crystal; space group; case; method; remark; result
trigonal TaWSSe3; P-3m1; neutral W antisite on the Ta site (W_Ta), pure-element reservoirs, 36-atom supercell; r²SCAN; doubtful: it includes the strain energy of another functional's geometry; formation energy 0.81 eV
monoclinic WPO5; C2/c; -; GGA-PBEsol; -; density of states within about 0.4 eV of the Fermi level 0.410 states/eV per atom
orthorhombic BiInSe3 (100) surface; Pnma; film 4.9 angstroms in thickness; WC; -; electron affinity 4.92 eV
rock-salt cadmium(II) sulfide; -; C atom occupying a S lattice site (C_S), 1 of 16 replaced; GGA-PBEsol; -; "lattice constant a 5.377 Å; mean distance from the doped site to its 6 nearest neighbours 2.466 Å; change in volume per atom -1.116 %"